We ran HSE06-D3(BJ)//r²SCAN+rVV10 on the reaction PH2C(CH3)3(g) → PHC(CH3)3* + H* (dissociative adsorption) at the two atoms of one dimer (bare Si and bare Si) on otherwise H-saturated Si(001)(2×1) (cell cross-section 2.36 nm² parallel to the surface) (remark: r2SCAN+rVV10 missed its lab check on barriers) and found that its activation energy from the adsorbed state is 0.67 eV, its ΔE_TS with reactants at infinite separation as reference is -1.16 eV and its reverse reaction barrier is 1.57 eV.
We ran rev-vdW-DF2//r²SCAN+rVV10 on the reaction [C4H10O3Si]H* + Ru(EtCp)2 → [C4H10O3Si]Ru(EtCp)* + EtCpH (Ru(EtCp)2 = bis(ethylcyclopentadienyl)ruthenium) at a full inhibitor layer of butyltrihydroxysilane (bound by Si(nBu)(OH)3 → SiC4H11O3* + ½ H2; 5.6 per nm²) on bare TiN(100) slab (cell footprint 1.78 nm²) (remark: not checked against measurements; from a constrained structure, not a true saddle; its electronic state is in doubt) and found that its activation barrier from the adsorbed state is 8.96 eV.
We ran HSE06-D3(BJ)//r²SCAN+rVV10 with a ωB97M-V cluster correction on the reaction O-H* + SiH3(NMe2) → O-SiH3* + HNMe2 (first ligand exchange) on α-cristobalite SiO2(101) surface with 4.9 single silanol groups/nm² (calculated in a cell of 1.63 square nanometers) (remark: r2SCAN+rVV10 missed its lab check on barriers) and found that its activation energy from the adsorbed state is 0.30 eV, its saddle-point energy relative to the reactant asymptote is -0.41 eV, its transition-state energy relative to the adsorbed products is 1.01 eV and its overall energy barrier including desorption (largest rise from any state to a subsequent one) is 0.74 eV.
We ran r²SCAN+rVV10 on the reaction Mo(CO)6 → MoC6O6* (in which the surface's Si-N bond parts) on amorphous Si3N4 with F and NH surface densities of 4.3 and 4.3 nm⁻², respectively (cell footprint 1.16 nm²) (remark: this method missed its lab check on barriers; its edge-sharing tetrahedra may be unusually reactive; one patch of a glass that a learned potential made; the slab has a lower form) and found that its activation barrier from the adsorbed state is 2.05 eV and its ΔE‡ relative to the separated reactants is 1.45 eV.
When the reaction O-H* + O-Hf(NMe2)3* → (O)2Hf(NMe2)2* + HNMe2 (later ligand exchange; following O-H* + Hf(NMe2)4 → O-Hf(NMe2)3* + HNMe2; the grafted Hf is bonded to two O of the surface) on hydroxylated monoclinic-phase HfO2 (-111), OH site density 2.3 per nm² terminal plus 2.3 per nm² bridging (cell cross-section 1.31 nm² parallel to the surface) is calculated with rev-vdW-DF2//r²SCAN+rVV10 (remark: r2SCAN+rVV10 missed its lab check on barriers), the E_act is 1.24 eV, the barrier for the back reaction of the adsorbed products is 0.72 eV and the overall energy barrier including desorption (largest rise from any state to a later one) is 1.58 eV.
We ran ωB97M-V//r²SCAN+rVV10 with a CCSD(T) cluster correction on the etch step (*Ge)2(*SiH)GeH + HF(g) → (*Ge)2(*SiH)GeF + H2(g) (HF replacing H) on Si0.5Ge0.5(100)-(2×1), with one H on each dimer atom (simulation cell with a 1.22 nm² cross-section parallel to the surface) (remark: r2SCAN+rVV10 missed its lab check on barriers; a lower path may exist; one random arrangement of the alloy) and found that its activation energy from the adsorbed state is 1.85 eV, its saddle-point energy relative to the separated reactants is 1.66 eV, its E_TS − E_products(ads) is 1.94 eV and its overall barrier including desorption (largest rise from any state to a later one) is 1.85 eV.
We ran r²SCAN+rVV10 on the reaction O-AlMe(OiPr)* → O-AlMe(OH)* + MeCH=CH2 (alkene elimination; following O-H* + AlMe2(OiPr) → O-AlMe(OiPr)* + CH4; the grafted Al is bonded to one O and one OH of the surface) on hydroxylated (0001) surface of α-Al2O3 with a bridging OH density of 15.3 nm⁻² (cell cross-section 1.37 nm² parallel to the surface) (remark: not checked against measurements) and found that its E_act is 2.08 eV and its barrier for the back reaction of the adsorbed products is 1.62 eV.
When the reaction O-H* + Ti(NMe2)4 → O-Ti(NMe2)3* + HNMe2 (first ligand exchange) on hydroxylated anatase TiO2(001), OH_t density = 4.7 nm⁻² (t = terminal) (cell cross-section 1.28 nm² parallel to the surface) is calculated with r²SCAN+rVV10 (remark: this method missed its lab check on barriers; no saddle was found), the forward barrier from the beginning of the reaction path is 0.00 eV and the overall energy barrier including desorption (largest rise from any state to a later one) is 0.69 eV.
When the reaction AcOH → C2H3O* + O* + H* (in which further bonds part too; AcOH = acetic acid) on clean Mo(110) (cell footprint 1.12 nm²) is calculated with optB88-vdW//r²SCAN+rVV10 (remark: r2SCAN+rVV10 missed its lab check on barriers; the adsorbed molecule has a nearly broken bond), the activation barrier from the adsorbed state is 0.53 eV.
When the reaction RuCp2 → C10H9Ru* + H* (by C-H scission; RuCp2 = bis(cyclopentadienyl)ruthenium) on bare W(110) (1.13 nm² cell) is calculated with r²SCAN+rVV10 (remark: this method missed its lab check on barriers; crowded by its periodic images; the adsorbed molecule has a nearly broken bond), the activation barrier from the adsorbed state is 0.07 eV.
When the reaction SiH2Cl* + H* → SiH2* + HCl(g) (elimination from an adsorbed fragment; the group's Cl leaves with the other site's H, and its Si atom bonds to that site) at two neighbouring atoms of a step's edge (C-SiH2Cl and C-H) on stepped (0001) surface of 4H-SiC (bilayer step height), all other surface sites capped by H (cell cross-section 2.62 nm² parallel to the surface) is calculated with r²SCAN+rVV10 (remark: not checked against measurements; a higher saddle may lie on the way; the reference surface relaxed to a lower form; the saddle covers only part of the step), the E_act is 3.42 eV and the barrier for the back reaction of the adsorbed products is 0.33 eV.
When the reaction Si-Si + HF → Si-F + H-Si of one molecule with one Si-Si bond in hydrogenated amorphous Si network (H12Si108) in which 10% of the atoms are H (at one representative 2.37 Å bond, attacked Si coordinated to 4 Si, leaving Si coordinated to 4 Si at 90°, 96° and 116° to that bond) is calculated with r²SCAN on r²SCAN+rVV10 geometries (remark: barely checked against measurements; a learned potential made the glass; probably about 0.2 eV too low, to judge by coupled cluster on molecules; the highest of 2 saddles), the activation energy relative to the molecule's lowest-energy state next to the bond is 0.34 eV.